MnVO4·H2O (C2/c, No. 15) by r2SCAN meta-GGA -> formation energy -1.92 eV per atom
rock-salt YTe by DFT (PBE) -> net magnetic moment 0.00 μB per atom
Fe5Cs2O9 (P-3m1, No. 164) by r²SCAN+rVV10 -> volume 13.7 Å³ per atom
NiAg2O2 (R-3m, No. 166) by DFT (PBEsol) -> density 8.68 g/cm³, states at Fermi level 0.59 per eV per atom
SnY3 (Pm-3m, No. 221) by r2SCAN meta-GGA -> formation energy -0.46 eV per atom
EuTaO4 (I41/a) by the free ion's multiplets -> free f ion's effective moment at 300 K 3.1 μB
TmNiBeB (P212121) by DFT (PBE) -> volume 12.3 Å³ per atom
VNi2Rh (I4/mmm) by r2SCAN meta-GGA -> net magnetic moment 0.09 μB per atom
double perovskite InSr2SbO6 by r2SCAN meta-GGA -> formation energy -2.42 eV per atom
Ruddlesden–Popper TiLaKO4 by r2SCAN meta-GGA -> shear modulus 48.9 GPa, Young's modulus 127 GPa
SiO2 (I213) by r2SCAN meta-GGA -> net magnetic moment 0.00 μB per atom
NiBiO3 (R3c, No. 161) by r²SCAN+U -> volume 11.6 Å³ per atom
VKCl3 (P63/mmc, No. 194) by r²SCAN+U -> largest atomic moment 2.44 μB, magnetisation 0.00 T, lead of parallel spins over the best other order -116 meV per magnetic atom
Ti2CrO5 (C2/c, No. 15) by r2SCAN meta-GGA -> net magnetic moment 0.25 μB per atom
MoMg2O4Br2 (Amm2, No. 38) by DFT (PBE) -> net magnetic moment 0.00 μB per atom
AgCsO (I4/mmm, No. 139) by DFT (PBE) -> density 4.99 g/cm³, cohesive energy 2.90 eV/atom [experimental value: AgCsO (KAgO type, I-4): density 5.26 g/cm³ (X-ray density)]